Calculated properties

Calculations on PtAl$_{2}$ in Fm$\bar{3}$m, No. 225 (fluorite-type structure, under a constant hydrostatic tension of 2 GPa, in tension along [111], other stresses relaxed, stress and strain counted from the hydrostatic state) with r2SCAN meta-GGA (remark: past the first instability in r2SCAN) yield a volume change (at 32.5% tensile strain) of 11.1 % and a volume change (at 35% tensile strain) of 12.8 %.